Simulation summary

[DD-PBE0 on HSE06 geometries] monoclinic hafnium oxide, Pd-on-Hf substitution, charge -3, spin 1/2, about C1 symmetry, nucleus: O with 3 Hf at 2.11 to 2.16 Å and 1 Pd at 2.26 Å, 2.26 Å from the atom with the most spin: a_iso(¹⁷O) = -54.2 MHz, electron–nuclear dipolar coupling constant T for ¹⁷O (A∥ = A_iso + 2T) = -12.1 MHz, ¹⁷O quadrupole coupling constant = 1.33 MHz, site spin magnetisation (Voronoi-cell integration) = 0.071 electrons
[HSE06 on r2SCAN+rVV10 geometries] Ca-Ti co-doped h-BN-like Al₀.₆₇Sc₀.₃₃N (2.08% Ca, 2.08% Ti of cation sites), constrained to be planar, no applied stress, one SQS realization with cell contents Al₃₀Sc₁₆TiCaN₄₈ (remark: not checked against measurements): total energy relative to the wurtzite structure = 65.3 meV per formula unit
[r2SCAN+rVV10] sphalerite-structure ZnS:Ca (4.17 at.% of cations), no applied stress, one SQS realization with cell contents Zn₄₆Ca₂S₄₈: effective coordination number (ECN) of Zn = 4.0, mean interatomic distance from Zn to its bonded neighbors = 2.330 angstrom, effective coordination number (ECN) of Ca = 4.0, mean interatomic distance from Ca to its bonded neighbors = 2.627 angstrom, effective coordination number (ECN) of S = 3.9, mean interatomic distance from S to its bonded neighbors = 2.335 angstrom
[ωB97X-D3(BJ)] Nb(CH₂)(CH₃)₂Cl₂ + OH abstraction channel of the gas-phase O + Nb(CH₃)₃Cl₂ reaction: distance between the C and H atoms of the reacting bond in the first reactant = 1.10 angstrom, C–H Mayer bond order in the first reactant (reacting bond) = 0.92, atomic charge of Nb in the first reactant from Hirshfeld population analysis = 0.79 e, net atomic charge on the first reactant's reaction-site C from Hirshfeld population analysis = -0.28 e
[rev-vdW-DF2] (0001)-oriented β-Si₃N₄ with 6.0 NH₂ and 6.0 NH surface species per nm², band of the symmetric C-H stretch of CH2 bonded to two C (one mode per cell) at the reacting site after the step N-H* + Si(nPr)(OMe)3 → N-Si(nPr)(OMe)2* + MeOH, cell area 1.5 nm² (remark: the product may have lower forms): mean internuclear distance r of the bonds taking part in the stretch = 1.105 angstrom
[PBEsol on r2SCAN+rVV10 geometries] a shorted capacitor of polar (Pca21) Hf0.5Zr0.5O2 (001) between Si-ended CoSi2(001) electrodes, 8 cation planes thick, ordered alloy, fluorite-type CoSi2 strained to fit the film, abrupt single-domain model, polarization counted from cubic fluorite, with 1/2 H added for each outermost cation at its top interface, polarized away from the top interface (remark: the same calculation in HSE06 missed its lab check; the electrode is strained by up to 5.1%): electron SBH at the interface on the tail side of the polarization vector = 1.13 eV, Φ_n (P pointing toward the interface) = 1.29 eV, hole injection barrier at the electrode from which the polarization points away = 2.88 eV, hole injection barrier at the electrode to which the polarization points = 2.72 eV
[DD-PBE0 on HSE06 geometries] 4H-SiC (space group P63mc), Pd on Si's site, 4H polytype, charge -2, spin 1, on the hexagonal site of Si, about C3v symmetry, nucleus: C with 4 Si at 1.87 to 1.90 Å, 4.77 Å from the atom with the most spin, mean of 6 alike (remark: the ground state is unsure): ¹³C isotropic hyperfine parameter a_iso = 8.65 MHz, dipolar part of the ¹³C hyperfine interaction, (A∥ − A_iso)/2 = 1.51 MHz, site spin magnetisation (Voronoi-cell integration) = 0.027 electrons
[PBEsol on HSE06 geometries] HfZrO4 (space group Pc), Ga on Hf's site next to Ta on Hf's site, polar orthorhombic phase, Hf and Zr in alternate (001) planes, charge -1, spin 1/2, about C1 symmetry, nucleus: Ga with 6 O at 1.94 to 2.24 Å, part of the defect, 3.69 Å from the atom with the most spin (remark: the isotropic part lacks core polarization): A_iso(⁶⁹Ga) = 40.1 MHz, axial hyperfine coupling constant b of ⁶⁹Ga (with A∥ = a + 2b) = 0.43 MHz
[PBE0-D3(BJ) on r2SCAN+rVV10 geometries] LaAlO₃ in the amorphous state, reaction Al-O + H2O → Al-OH + H-O of one molecule with one Al-O bond, at one typical 1.78 Å bond of the attacked AlO4 unit, leaving O shared by 2 Al and 1 La, its other bonds at 114° and 122° to this one (remark: barely checked against measurements; a learned potential made the glass; other bonds change too; probably about 0.2 eV too low, to judge by coupled cluster on molecules; the search is unsure in glasses with a metal; includes the molecule's move from another atom, where it may react more easily): activation energy relative to the molecule's lowest-energy state next to the bond = 1.58 eV
[DD-r2SCAN] wurtzite ZnO (space group P63mc), Ag on Zn's site next to a vacancy of O, net spin 0 μB at charge +1 and 1 μB at charge 0 (remark: one charge is never the lowest (negative U); from an extrapolated curve; such barriers missed their lab check, and real ones can be far lower): classical e⁻ capture barrier (CCD curve crossing, q_initial = +1) = 0.00 eV, E_b (Marcus), electron capture, q = +1 = 0.00 eV, nonradiative hole capture barrier in the Marcus approximation, charge state 0 before capture = 0.24 eV
[transition-state theory on PBEsol with r2SCAN+rVV10's prefactor] isolated Ni adatom at the B-type step (triangular microfacet) on Os(0001) (remark: the same calculation in r2SCAN+rVV10 missed its lab check on barriers): hopping rate per path along the step edge, at its foot, at 25 °C = 230 s⁻¹, hopping rate per path along the step edge, at its foot, at 100 °C = 18000 s⁻¹, hopping rate per path along the step edge, at its foot, at 250 °C = 2.7e+06 s⁻¹, hopping rate per path along the step edge, at its foot, at 400 °C = 4.2e+07 s⁻¹
[RPBE//rev-vdW-DF2] the reaction Rh(acac)(CO)2* → Rh(CO)2* + acac* on Rh(111) precovered with 6.4 CH3 per nm², 1.57 nm² cell, acac: acetylacetonate (remark: any barrier to entering the layer is left out; DFT didn't follow the whole path): apparent activation barrier, referenced to the gas-phase reactant = 3.92 eV
[ωB97M-V/SMD//B3LYP-D4] aqueous-phase scission of the silicon–nitrogen bond in SiF₃-N(CH₃)SiH₃ (a molecular model for SiCN) by the HF₂⁻ ion, 3 additional explicit water molecules, 1 M etchant, associative mechanism (remark: this method missed its lab check): reactant complex (RC) electronic energy relative to infinitely separated reactants = -28.5 kJ mol⁻¹, relative electronic energy of TS1 (Si–F bond forming, separated reactants = 0) = -29.5 kJ mol⁻¹, relative electronic energy of the first intermediate (adduct, separated reactants = 0) = -78.5 kJ mol⁻¹, electronic energy of TS2 (H transfer) relative to the separated reactants = -62.5 kJ mol⁻¹, electronic energy of the second intermediate (adduct) relative to the isolated reactants = -92.2 kJ mol⁻¹, electronic energy of transition state 3, where the silicon–oxygen bond forms, relative to infinitely separated reactants = -88.4 kJ mol⁻¹
[RPBE on r2SCAN geometries] ZrN (space group Fm-3m), dissolved Cd, rich limits set by the pure elements or spontaneous vacancies, ignoring other compounds (remark: the same calculation in r2SCAN missed its lab check): equilibrium activation energy for diffusion by the Zr vacancy mechanism, relative to its most stable site (Zr-rich limit) = 5.66 eV, activation energy for N-vacancy-mediated diffusion at equilibrium under Zr-rich conditions, referenced to the most stable site = 5.03 eV, activation energy for Zr-vacancy-mediated diffusion at equilibrium under N-rich conditions, referenced to the most stable site = 3.69 eV, equilibrium activation energy for diffusion by the N vacancy mechanism, relative to its most stable site (N-rich limit) = 10.94 eV
[HSE06 on r2SCAN geometries] amorphous In-Ga oxide (In:Ga = 1:2), O atom (bonded to 1 In and 2 Ga at 1.91 to 2.11 Å), defect-free, quenched sample 7 (remark: such values missed their lab check; a learned potential made the glass): ¹⁷O C_Q = 4.65 MHz
[r2SCAN ΔSCF] amorphous Ga-Zn mixed oxide with a molar Ga-to-Zn ratio of 1:2, Ga atom (neighbours O at 1.83, 1.84, 2.00 and 2.18 Å; H at 1.63 Å; nearest metal Ga at 2.93 Å; 1.63 Å from the defect) at an O vacancy holding two H (charge 0; as two H on metals; the missing O was bonded to 2 Ga and 1 Zn; nearest metals Zn at 1.7 Å, Ga at 2.3 Å, Ga at 2.3 Å, Zn at 3.4 Å and Ga at 3.4 Å) (remark: not checked against measurements; a learned potential made the glass): ΔBE(Ga 2p) relative to the Ga mean in the defect-free film = 0.05 eV
[ωB97X-D3(BJ)] encounter complex of the gas-phase protolysis WOCl₄ + CH₃CH(CH₃)OH → WO(CH₃CH(CH₃)O)Cl₃ + HCl, total electron spin 0: entropy relative to the separated reactants at 298 K and 1 bar = -161.6 J/(mol K), overall charge on the first reactant's atoms by Hirshfeld (stockholder) partitioning = -0.19 e
[DD-PBE0 on r2SCAN geometries] one W atom dissolved in the fluorosilicate dielectric (SiOF) with 7% F, Fermi level in the centre of the gap (remark: not checked against measurements; the glass is a bond-switching model; no lower charge was tried): q of the most stable charge state = 2 e
[r2SCAN+rVV10] a bilayer of H-MoSeTe (Te-Mo-Se from the bottom) on H-MoSeTe (Se-Mo-Te from the bottom) with its upper layer shifted 1/6 of the cell's long diagonal from AbA AcA stacking, sites lettered from the bottom, anions in capitals, AbA BaB is at 1/3 (remark: not checked against measurements): ΔE_tot w.r.t. AbA BaB stacking = 54.10 meV per unit cell, interlayer gap Δz between the interfacial atomic planes = 3.990 angstrom
[r2SCAN+rVV10] otherwise H-covered Si(110), reaction SiCl4(g) → SiCl3* + Cl* (dissociative adsorption) at two top atoms that face each other across a trough (bare Si and bare Si), 1.25 nm² cell: change in activation energy on including ZPE, with the adsorbed state as the initial state = -0.01 eV, zero-point correction to E_TS, with the separated reactants as the zero of energy = -0.01 eV, zero-point correction to E_ads before reaction = 0.01 eV, ΔZPE of reaction (separated reactants → product) = 0.04 eV
[HISS] silicon dangling bond back-bonded to three silicon atoms near the interface of SiO₂ with Si(001) (model #3), 0.8 Å into the Si from interface 2, total charge 0, reaction: Si• + HCl → Si-Cl + H (remark: one path at one site in one model; the released atom ends up bonded, not free; may include a change elsewhere in the stack; not checked against measurements): reverse energy barrier = 1.17 eV
[r2SCAN] rutile titanium dioxide, Au-on-Ti substitution, spin magnetic moments of 0 and 1 μB in charge states +1 and 0, respectively (remark: one charge is never the lowest (negative U); depends on the cell's size; a lower state was found; such barriers missed their lab check, and real ones can be far lower): E_b (Marcus), electron capture, q = +1 = 0.01 eV
[r2SCAN] amorphous Ga-Zn mixed oxide with a molar Ga-to-Zn ratio of 1:5, O atom (bonded to 4 Zn; to 5 Zn without the defect; 3.28 Å from the defect) at interstitial H (charge -1; as a hydroxyl; nearest metals Zn at 2.4 Å, Zn at 2.5 Å, Zn at 2.6 Å, Zn at 2.6 Å and Zn at 2.8 Å) (remark: such values missed their lab check; a learned potential made the glass; it may ionize in a larger cell; metals trap two of the electrons, and in HSE06 such forms are almost never as stable as charge +1; includes a lasting rearrangement of the glass): ¹⁷O C_Q = -2.41 MHz, electric field gradient asymmetry parameter = 0.52
[transition-state theory with Eckart tunneling on r2SCAN-D4//ωB97X-D3(BJ) (ωB97X-V for some structures)] the gas-phase ligand exchange MoI4 + SiH2Cl2 → MoHI3 + SiHCl2I (remark: not checked against measurements): log10 k at 100 °C (high-pressure limit, k in cm³ molecule⁻¹ s⁻¹) = -27.5, log10 k at 200 °C (high-pressure limit, k in cm³ molecule⁻¹ s⁻¹) = -24.8, log10 k at 300 °C (high-pressure limit, k in cm³ molecule⁻¹ s⁻¹) = -23.1, log10 k at 400 °C (high-pressure limit, k in cm³ molecule⁻¹ s⁻¹) = -21.8